[PBEsol] nickel disilicide, type-B ledge (close-packed, with a triangular microfacet as its riser) on the (111)-oriented surface, fluorite structure, unreconstructed, terrace ending in a whole Si-Ni-Si layer, one layer high, from the vicinal (331) surface with terraces 7.7 Å wide, second lowest-energy edge termination in PBEsol at midway chemical potentials, whose least coordinated atom is Ni with 4 neighbours, with 1 fewer Si atom per period than the crystal and its terraces would have: lowering of the step energy by relaxation (per period) = 317 meV, number of missing neighbours per period (within 2.80 Å, beyond the terraces') = 3.33, step period = 3.81 Å, step height = 3.11 Å